Simulation summary

With PET-OMat-S (machine-learned potential), we obtain for a (101)-oriented tetragonal AuNiSn4 surface (P4/mmm, No. 123) (t_film = 3.7 Å) a surface energy σ of 0.43 J/m². With DFT-LDA, we obtain for the (100) surface of Ba2SrS3 (Immm) (11.0 Å film) (remark: doubtful: it includes the strain energy of another functional's geometry) a surface energy σ of 0.85 J/m².